Within ωB97M-V/SMD//B3LYP-D4 with 12 explicit outer waters plus a DLPNO-CCSD(T) correction found without them, the formation of [TeOF(OH)2]⁻ from aqueous [TeF(OH)3(H2O)] with release of H2O and H⁺ (remark: the same calculation in ωB97M-V/SMD missed its lab check; the method's mean absolute error on like measurements is 1.9 log units; a species may have a lower form) is found to have a −log₁₀ K_a (T = 25 °C) of 2.2.
Within r2SCAN-D4/SMD//B3LYP-D4 with 12 explicit outer waters, aqueous H⁺ dissociation ([Ba(C6H6O7)(H2O)8] = [Ba(C6H5O7)(H2O)5]⁻ + 3 H2O + H⁺) (ligand, in any protonation state: citrate) (remark: the same calculation in ωB97M-V/SMD missed its lab check; the method's mean absolute error on like measurements is 2.6 log units) is found to have a −log₁₀ K_a (T = 25 °C) of 3.1.
Within r2SCAN-D4/SMD//B3LYP-D4 with no outer waters and a literature proton hydration energy, the aqueous equilibrium [Ge(C6H4O2)2(H2O)2] ⇌ [Ge(C6H4O2)2(OH)(H2O)]⁻ + H⁺ (ligand, in any protonation state: catecholate) (remark: the same calculation in ωB97M-V/SMD missed its lab check; the method's mean absolute error on like measurements is 4.0 log units) is found to have a −log₁₀ K_a (T = 25 °C) of -1.8.
the aqueous deprotonation reaction [Cr(C3H2O4)(H2O)4]⁺ → [Cr(C3H2O4)(OH)(H2O)3] + H⁺ (ligand, in any protonation state: malonate) was studied in LC-ωPBE-D3(BJ)/SMD//B3LYP-D4 with no outer waters and a literature proton hydration energy (remark: the same calculation in ωB97M-V/SMD missed its lab check; the method's mean absolute error on like measurements is 4.1 log units), where its −log₁₀ K_a (T = 25 °C) equals 3.3.
Within DLPNO-CCSD(T)/CBS//B3LYP-D4 plus ωB97M-V/SMD solvation with no outer waters and a literature proton hydration energy, the reaction [TiO(C3H4O4)(H2O)4]²⁺ ⇌ [TiO(C3H3O4)(H2O)3]⁺ + H2O + H⁺ in aqueous solution (ligand, in any protonation state: malonate) (remark: the same calculation in ωB97M-V/SMD missed its lab check; the method's mean absolute error on like measurements is 4.4 log units) is found to have a −log₁₀ K_a (T = 25 °C) of -7.9.
Within ωB97M-V/C-PCM//B3LYP-D4 with no outer waters and a literature proton hydration energy, the deprotonation of [Ce(C10H13N2O8)(H2O)2] to [Ce(C10H12N2O8)(H2O)2]⁻ and H⁺ in aqueous solution (ligand, in any protonation state: ethylenediaminetetraacetate) (remark: the same calculation in ωB97M-V/SMD missed its lab check) is found to have a −log₁₀ K_a (T = 25 °C) of -1.2.
the reaction [Hf(H3SiO4)(OH)(H2O)5]²⁺ ⇌ [Hf(H3SiO4)(OH)2(H2O)3]⁺ + H2O + H⁺ in aqueous solution (ligand, in any protonation state: silicate) was studied in LC-ωPBE-D3(BJ)/SMD//B3LYP-D4 with no outer waters and a literature proton hydration energy (remark: the same calculation in ωB97M-V/SMD missed its lab check; the method's mean absolute error on like measurements is 4.1 log units), where its −log₁₀ K_a (T = 25 °C) equals -2.1.
the aqueous deprotonation reaction [Co(SO4)(H2O)5]⁺ → [Co(SO4)(OH)(H2O)4] + H⁺ (ligand, in any protonation state: sulfate) was studied in ωB97M-V/C-PCM//B3LYP-D4 with no outer waters and a literature proton hydration energy (remark: the same calculation in ωB97M-V/SMD missed its lab check), where its −log₁₀ K_a (T = 25 °C) equals -7.1.
Within PBE0-D3(BJ)/SMD//B3LYP-D4 with no outer waters and a literature proton hydration energy, the reaction [Au(C2H5NO2)(OH)(H2O)2]²⁺ ⇌ [Au(C2H4NO2)(OH)(H2O)]⁺ + H2O + H⁺ in aqueous solution (ligand, in any protonation state: glycinate) (remark: the same calculation in ωB97M-V/SMD missed its lab check; the method's mean absolute error on like measurements is 4.1 log units) is found to have a −log₁₀ K_a (T = 25 °C) of -10.2.
the reaction [Sc(HSO4)(H2O)6]²⁺ ⇌ [Sc(SO4)(H2O)5]⁺ + H2O + H⁺ in aqueous solution (ligand, in any protonation state: sulfate) was studied in ωB97M-V/C-PCM//B3LYP-D4 with no outer waters and a literature proton hydration energy (remark: the same calculation in ωB97M-V/SMD missed its lab check), where its −log₁₀ K_a (T = 25 °C) equals -14.9.
H⁺ release from aqueous [Ce(H3SiO4)2(H2O)6]⁺ with elimination of H2O to form dissolved [Ce(H3SiO4)2(OH)(H2O)4] (ligand, in any protonation state: silicate) was studied in ωB97M-V/SMD//B3LYP-D4 with 12 explicit outer waters (remark: this method missed its lab check; the method's mean absolute error on like measurements is 1.6 log units), where its −log₁₀ K_a (T = 25 °C) equals 12.2 and its standard Gibbs free energy change for the reaction at 25 °C equals 69.4 kJ mol⁻¹.
the deprotonation of [As(C4H4O6)(OH)] to [As(C4H3O6)(OH)]⁻ and H⁺ in aqueous solution (ligand, in any protonation state: L-tartrate) was studied in ωB97M-V/SMD//B3LYP-D4 with 12 explicit outer waters (remark: this method missed its lab check; the method's mean absolute error on like measurements is 1.6 log units), where its −log₁₀ K_a (T = 25 °C) equals 4.8 and its standard Gibbs free energy change for the reaction at 25 °C equals 27.5 kJ mol⁻¹.
Within r2SCAN-D4/SMD//B3LYP-D4 with 12 explicit outer waters, the H⁺-releasing reaction of aqueous [Ca(C6H5O7)(H2O)5]⁻ to [Ca(C6H5O7)(OH)(H2O)3]²⁻ + H2O + H⁺ (ligand, in any protonation state: citrate) (remark: the same calculation in ωB97M-V/SMD missed its lab check; the method's mean absolute error on like measurements is 2.6 log units) is found to have a −log₁₀ K_a (T = 25 °C) of 12.1.
aqueous H⁺ dissociation ([Ag(C2H4NO2)(H2O)3] = [Ag(C2H4NO2)(OH)]⁻ + 2 H2O + H⁺) (ligand, in any protonation state: glycinate) was studied in PBE0-D3(BJ)/SMD//B3LYP-D4 with no outer waters and a literature proton hydration energy (remark: the same calculation in ωB97M-V/SMD missed its lab check; the method's mean absolute error on like measurements is 4.1 log units), where its −log₁₀ K_a (T = 25 °C) equals 10.7.
Within ωB97M-V/C-PCM//B3LYP-D4 with no outer waters and a literature proton hydration energy, the aqueous equilibrium [FeCl3(H2O)3] ⇌ [FeCl3(OH)(H2O)]⁻ + H2O + H⁺ (remark: the same calculation in ωB97M-V/SMD missed its lab check) is found to have a −log₁₀ K_a (T = 25 °C) of -0.3.
Within r2SCAN-D4/SMD//B3LYP-D4 with 12 explicit outer waters, the deprotonation of [Ag(CH2N5)(H2O)] to [Ag(CH2N5)(OH)]⁻ and H⁺ in aqueous solution (ligand, in any protonation state: 5-aminotetrazolate) (remark: the same calculation in ωB97M-V/SMD missed its lab check; the method's mean absolute error on like measurements is 2.6 log units) is found to have a −log₁₀ K_a (T = 25 °C) of 6.9.
Within ωB97M-V/C-PCM//B3LYP-D4 with no outer waters and a literature proton hydration energy, the aqueous equilibrium [La(C4H4O6)(H2O)7]⁺ ⇌ [La(C4H3O6)(H2O)6] + H2O + H⁺ (ligand, in any protonation state: L-tartrate) (remark: the same calculation in ωB97M-V/SMD missed its lab check) is found to have a −log₁₀ K_a (T = 25 °C) of 9.5.
the aqueous equilibrium [Ca(C3H2O4)(H2O)7] ⇌ [Ca(C3H2O4)(OH)(H2O)5]⁻ + H2O + H⁺ (ligand, in any protonation state: malonate) was studied in ωB97M-V/C-PCM//B3LYP-D4 with no outer waters and a literature proton hydration energy (remark: the same calculation in ωB97M-V/SMD missed its lab check), where its −log₁₀ K_a (T = 25 °C) equals 15.6.
the aqueous reaction [Y(C2HO4)(H2O)6]2+ + H2O ⇄ [Y(C2O4)(H2O)7]+ + H+ (ligand, in any protonation state: oxalate) was studied in ωB97M-V/SMD//B3LYP-D4 with 12 explicit outer waters (remark: this method missed its lab check; the method's mean absolute error on like measurements is 1.6 log units), where its −log₁₀ K_a (T = 25 °C) equals -2.7 and its standard Gibbs free energy change for the reaction at 25 °C equals -15.6 kJ mol⁻¹.
Within r2SCAN-D4/SMD//B3LYP-D4 with no outer waters and a literature proton hydration energy, the aqueous equilibrium [Pb(C2H5O7P2)(H2O)3]⁻ ⇌ [Pb(C2H4O7P2)(H2O)]²⁻ + 2 H2O + H⁺ (ligand, in any protonation state: 1-hydroxyethane-1,1-diphosphonate) (remark: the same calculation in ωB97M-V/SMD missed its lab check; the method's mean absolute error on like measurements is 4.0 log units) is found to have a −log₁₀ K_a (T = 25 °C) of 5.1.
the H⁺-releasing reaction of aqueous [Ca(C2H5O7P2)(H2O)6]⁻ to [Ca(C2H4O7P2)(H2O)5]²⁻ + H2O + H⁺ (ligand, in any protonation state: 1-hydroxyethane-1,1-diphosphonate) was studied in ωB97M-V/C-PCM//B3LYP-D4 with no outer waters and a literature proton hydration energy (remark: the same calculation in ωB97M-V/SMD missed its lab check), where its −log₁₀ K_a (T = 25 °C) equals 11.9.
the aqueous equilibrium [Ge(C2H4NO2)2(OH)2] + H2O ⇌ [Ge(C2H4NO2)2(OH)3]⁻ + H⁺ (ligand, in any protonation state: glycinate) was studied in ωB97M-V/SMD//B3LYP-D4 with 12 explicit outer waters (remark: this method missed its lab check; the method's mean absolute error on like measurements is 1.6 log units), where its −log₁₀ K_a (T = 25 °C) equals 10.4 and its standard Gibbs free energy change for the reaction at 25 °C equals 59.2 kJ mol⁻¹.
the formation of [Ce(C6H5O7)(OH)(H2O)4]⁻ from aqueous [Ce(C6H5O7)(H2O)6] with release of H2O and H⁺ (ligand, in any protonation state: citrate) was studied in LC-ωPBE-D3(BJ)/SMD//B3LYP-D4 with no outer waters and a literature proton hydration energy (remark: the same calculation in ωB97M-V/SMD missed its lab check; the method's mean absolute error on like measurements is 4.1 log units), where its −log₁₀ K_a (T = 25 °C) equals 12.3.
H⁺ release from aqueous [Sc(C2H6O7P2)(H2O)5]⁺ with elimination of H2O to form dissolved [Sc(C2H5O7P2)(H2O)4] (ligand, in any protonation state: 1-hydroxyethane-1,1-diphosphonate) was studied in PBE0-D3(BJ)/SMD//B3LYP-D4 with no outer waters and a literature proton hydration energy (remark: the same calculation in ωB97M-V/SMD missed its lab check; the method's mean absolute error on like measurements is 4.1 log units), where its −log₁₀ K_a (T = 25 °C) equals 1.7.